Formula & System & Method & Result \\
\hline
gaseous SiCpMe2 & name: (cyclopentadienyl)dimethylsilicon & ωB97X-D3(BJ) & shortest Si-C distance (center to ligand) 1.875 Å; longest Si-C distance (center to ligand) 3.570 Å; C-Si-C angle 111 degrees; smallest C-Si-Cp angle 87 degrees; largest C-Si-Cp angle 119 degrees \\
gaseous CH2SiMe3⁺ & singlet, rearranged, cation of: trimethylsilylmethyl radical & ωB97X-D3(BJ) & shortest Si-C distance 1.804 Å; shortest C-H distance 1.096 Å \\
gaseous SiMe3(CH2tBu) & - & PBE0-D3(BJ) & shortest Si-C distance (centre to ligand) 1.878 Å; longest Si-C distance (centre to ligand) 1.891 Å; intrinsic atomic orbital charge on the central Si 1.17 e; Bader charge on the central Si 2.83 e \\
gaseous SiMe3(NCO)⁺ & doublet, cation of: (isocyanato)trimethylsilane & ωB97X-D3(BJ) & shortest Si-C distance (center to ligand) 1.834 Å; longest Si-C distance (center to ligand) 2.192 Å; Si-N distance 1.661 Å; smallest C-Si-C angle 100 degrees; largest C-Si-C angle 121 degrees; smallest C-Si-N angle 98 degrees \\